Simulation summary

Calculations on N_O in a-InGaZnO₄ (O position, pre-defect bond distances (Å): 1.90 (Ga), 2.13 (Zn), 2.18 (In), 2.25 (In)) with HSE (remark: a learned potential made the glass; not checked against measurements, and a related check on crystals missed; a single hole may be bound too weakly; one site in one model) yield a trap depth Ec − Et (+/0) of 0.96 eV, a trap depth Ec − Et (0/-) of 1.01 eV, a trap level Et − Ev (+/0) of 1.62 eV and a trap level Et − Ev (0/-) of 1.57 eV.